First-principles data

r2SCAN + SOC run on Ag₂SiSe₃ in P2₁/c, #14 (remark: The undoped crystal's own electrons and holes change the coefficient by 10 μV/K or more up to 10¹⁸ per cm³ at 900 K, and the second set's often at heavier doping and lower temperature too. Those values hang on the gap, and on giving electrons and holes the same relaxation time. r2SCAN usually makes a gap too narrow. HSE06 gives these bands a gap of 1.68 eV) finished: thermopower of the undoped material at 600 K assuming DOS-proportional scattering = -922 μV K⁻¹
r2SCAN+rVV10 run on film of BiO₂(111) (C2/c) on Si(111) (Fd3̄m) finished: work of separation per unit area = 4.75 J/m^2, interfacial dipole energy = 1.24 eV
r2SCAN + SOC run on L21 Ru₂MnGa finished: magnetocrystalline anisotropy K = -0.15 MJ/m³, E_MAE = -0.050 meV per magnetic atom
r2SCAN run on Nb₂V₃Ir in P6₃/mmc, #194 finished: EFG Vzz (Nb) = -0.16 ×10²¹ V/m², EFG Vzz (V) = 2.70 ×10²¹ V/m²